Calculated properties

Within r2SCAN ΔSCF on r2SCAN+rVV10 geometries, a surface O atom (bonded to 2 Hf, and to Al of the adsorbate; 0.7 Å below the adsorbate-free surface's top heavy atom) beside the adsorbed product of the step O-H* + O-AlMe(OiPr)* → (O)2Al(OiPr)* + CH4 (earlier: AlMe2(OiPr) monomer binds at O-H and loses Me as CH4) on hydroxylated monoclinic HfO2(-111), with 2.3 terminal OH and 2.3 bridging OH per nm² (coverage 0.76 per nm²) (remark: its lab check passed, but had no case like this; the product may have lower forms) is found to have an E_B(O 1s) (adsorbate-free surface E_vac = 0, calibrated to one experimental line) of 535.11 eV, an O 1s relative binding energy (substrate line set to zero) of -0.10 eV, an O 1s XPS shift due to initial-state effects, measured from the substrate's own peak of -0.59 eV and a core-hole screening contribution to the O 1s BE shift relative to the substrate signal of 0.49 eV. An O atom (in CH2O; bonded to C, and to Si of the surface; accepting an H bond from O) of reacted HCHO (turned into C2H5O (with CH3 from the slab, on Si)) on α-cristobalite SiO2(101) with 2.4 OSiMe3 and 2.4 OH per nm² (coverage 0.61 per nm²) was studied in r2SCAN ΔSCF on r2SCAN+rVV10 geometries (remark: its lab check passed, but had no case like this; one of several forms of this termination; other products may be lower), where its E_B(O 1s) (adsorbate-free surface E_vac = 0, calibrated to one experimental line) equals 537.18 eV, its O 1s relative binding energy (substrate line set to zero) equals -0.09 eV, its O 1s XPS shift due to initial-state effects, measured from the substrate's own peak equals 0.11 eV and its core-hole screening contribution to the O 1s BE shift relative to the substrate signal equals -0.20 eV. A surface O atom (bonded to 2 H and Al; donating an H bond to O; 0.3 Å below the adsorbate-free surface's top heavy atom) beside reacted SiMe3Cl (split into C3H9Si (on O) and Cl (on Al)) on α-Al2O3(0001) after hydroxylation, with 5.1 OH/nm² in terminal and 5.1 OH/nm² in bridging positions (θ = 0.73 nm⁻²) was studied in r2SCAN ΔSCF on r2SCAN+rVV10 geometries (remark: its lab check passed, but had no case like this; other products may be lower), where its E_B(O 1s) (adsorbate-free surface E_vac = 0, calibrated to one experimental line) equals 539.46 eV, its O 1s relative binding energy (substrate line set to zero) equals 2.94 eV, its O 1s XPS shift due to initial-state effects, measured from the substrate's own peak equals 1.94 eV and its core-hole screening contribution to the O 1s BE shift relative to the substrate signal equals 1.00 eV.